Substitutional Ga on the Zn site complexed with a Zn-site vacancy (Ga$_{\mathrm{Zn}}$–V$_{\mathrm{Zn}}$) in wurtzite zinc(II) oxide (P6$_3$mc, no. 186) (charge +1, spin 1, about Cs symmetry, nucleus: O with 4 Zn at 1.96 to 1.98 Å, 3.02 Å from the atom with the most spin, mean of 2 alike) was studied in DFT-HSE06, where its PAW-sphere p spin population of the atom equals 0.027 electrons.
An interstitial H atom complexed with an interstitial H atom (H$_{\mathrm{i}}$–H$_{\mathrm{i}}$) in disilicon dinitride oxide (Si$_2$N$_2$O) (Cmc2$_1$, no. 36) (charge +1, spin 1/2, about C1 symmetry, nucleus: O with 2 Si at 1.62 to 1.63 Å, 2.42 Å from the atom with the most spin) was studied in DFT-HSE06 (remark: this charge is never the stable one), where its PAW-sphere p spin population of the atom equals 0.017 electrons.
Within DFT-HSE06, P on Si's site next to interstitial H in α-quartz SiO2 (P3221) (charge -1, spin 1/2, about C1 symmetry, nucleus: O with 1 Si at 1.59 Å and 1 P at 1.72 Å, 1.72 Å from the atom with the most spin) (remark: this charge is never the stable one) is found to have a PAW-sphere p spin population of the atom of 0.041 electrons.
Within DFT-HSE06, a Zn-on-In antisite defect (Zn$_{\mathrm{In}}$) in IGZO (InGaZnO$_4$) (P2/m, no. 10) (Ga and Zn ordered in rows, charge +1, spin 1, on the In site with 6 O at a mean 2.19 Å, about Cs symmetry, nucleus: O with 2 Zn at 2.04 to 2.05 Å and 2 In at 2.16 to 2.22 Å, 2.61 Å from the atom with the most spin, mean of 2 alike) is found to have a PAW-sphere p spin population of the atom of 0.275 electrons.
Within DFT-HSE06, a vacancy of Zr in HfZrO4 (Pc) (polar orthorhombic phase, Hf and Zr in alternate (001) planes, charge -1, spin 1/2, about C1 symmetry, nucleus: O with 1 O at 1.32 Å and 1 Hf at 2.39 Å, part of the defect and with the most spin) (remark: the state is in doubt) is found to have a PAW-sphere p spin population of the atom of 0.506 electrons.
Within DFT-HSE06, substitutional Mg on the Al site complexed with an interstitial H atom (Mg$_{\mathrm{Al}}$–H$_{\mathrm{i}}$) in sapphire (aluminum oxide) (charge +1, spin 1/2, about C1 symmetry, nucleus: O with 3 Al at 1.80 to 1.84 Å, 2.67 Å from the atom with the most spin) (remark: this charge is never the stable one) is found to have a PAW-sphere p spin population of the atom of 0.025 electrons.
Within DFT-HSE06, substitutional F on the O site complexed with an interstitial N atom (F$_{\mathrm{O}}$–N$_{\mathrm{i}}$) in m-hafnia (charge +1, spin 1/2, on the O site with 3 Hf at a mean 2.08 Å, about C1 symmetry, nucleus: O with 4 Hf at 2.13 to 2.27 Å, 2.77 Å from the atom with the most spin) (remark: this charge is never the stable one) is found to have a PAW-sphere p spin population of the atom of 0.021 electrons.
Substitutional O on the N site complexed with a N-site vacancy (O$_{\mathrm{N}}$–V$_{\mathrm{N}}$) in beta-silicon nitride (charge +1, spin 1/2, on the N site with 3 Si at a mean 1.73 Å and the N site with 3 Si at a mean 1.74 Å, about Cs symmetry, nucleus: N with 3 Si at 1.72 to 1.74 Å, 3.52 Å from the atom with the most spin, mean of 2 alike) was studied in DFT-HSE06 (remark: this charge is never the stable one), where its PAW-sphere p spin population of the atom equals 0.024 electrons.
Ge on N's site in wurtzite AlN (P63mc) (charge +2, spin 3/2, about C3v symmetry, nucleus: N with 4 Al at 1.86 to 1.90 Å, 2.96 Å from the atom with the most spin, mean of 3 alike) was studied in DFT-HSE06, where its PAW-sphere p spin population of the atom equals 0.067 electrons.
F on O's site in alpha-quartz GeO2 (P3121) (charge 0, spin 1/2, about C1 symmetry, nucleus: O with 2 Ge at 1.75 Å, 3.33 Å from the atom with the most spin) was studied in DFT-HSE06 (remark: this charge is never the stable one), where its PAW-sphere p spin population of the atom equals 0.002 electrons.
Within DFT-HSE06, interstitial O in MgO (Fm-3m) (charge -1, spin 1/2, about D3d symmetry, nucleus: O with 6 Mg at 2.00 to 2.25 Å, 2.47 Å from the atom with the most spin, mean of 6 alike) (remark: this charge is never the stable one) is found to have a PAW-sphere p spin population of the atom of 0.010 electrons.
Substitutional Ga on the Ti site (Ga$_{\mathrm{Ti}}$) in rutile (titania) (charge +1, spin 1, about Cs symmetry, nucleus: O with 3 Ti at 1.92 to 2.09 Å, 2.71 Å from the atom with the most spin, mean of 2 alike) was studied in DFT-HSE06, where its PAW-sphere p spin population of the atom equals 0.056 electrons.